DFT results

According to r2SCAN meta-GGA, an Os dopant on a N site in Ti2AlN (P63/mmc, hexagonal) (remark: not checked against measurements) has a solution energy of Os relative to bulk Os and N2 of 8.85 eV. According to PBEsol on r2SCAN geometries, a La dopant on a Hf site in HfB2 (P6/mmm, hexagonal) (element-rich limits at μi = μi(pure element) or where a vacancy formation energy reaches zero, other compounds neglected) (remark: not checked against measurements; may not be converged with the cell's size) has a La impurity formation energy in the Hf-rich limit, referenced to bulk La of 4.62 eV and a La impurity formation energy in the B-rich limit, referenced to bulk La of 1.39 eV. According to optB86b-vdW on r2SCAN geometries, a Ge dopant on a N site in Ta2N (P-31m, trigonal) (most favorable crystallographically distinct site, rich conditions limited only by the pure elements or spontaneous vacancies, no other intermetallics or compounds included) (remark: not checked against measurements) has a Ge impurity formation energy in the Ta-rich limit, referenced to bulk Ge of 3.09 eV and a Ge impurity formation energy in the N-rich limit, referenced to bulk Ge of 6.19 eV. At the PBEsol on r2SCAN geometries level, a Mg dopant on a Nb site in Nb4N3 (I4/mmm, tetragonal) (energetically preferred site among the inequivalent ones) (remark: not checked against measurements) shows a Mg impurity formation energy, referenced to bulk Mg and bulk Nb of 0.50 eV. According to optB86b-vdW on r2SCAN geometries, a vanadium dopant on a Si site in TiSi (Pnma, orthorhombic) (remark: not checked against measurements) has a V impurity formation energy, referenced to bulk V and bulk Si of 2.52 eV. According to r2SCAN+rVV10 on rescaled r2SCAN geometries, the bound Cl–vacancy pair, with the vacancy on the Ni site, in Ni3Si (Pm-3m, cubic) (Cl coordinated by 4 Ni and 4 Si, vacancy formation energy included, Cl from HCl releasing H2, removed Ni referenced to elemental Ni) (remark: not checked against measurements) has a solution energy without ZPE correction of 4.86 eV and a ΔE_sol (with r2SCAN ZPE correction) of 4.87 eV.